formula & case & theory & remark & distance from the Ni centre to the nearest ligand F atom [Å] & longest center-to-ligand Ni–F distance [Å] & smallest ∠(F–Ni–F) [deg] & max. bond angle F-Ni-F [deg] \\
\hline
gaseous NiF3⁺ & quintet, cation of: nickel trifluoride & ωB97X-D3(BJ) & a ground state's spin is unsure & 1.643 & 2.233 & 95 & 169 \\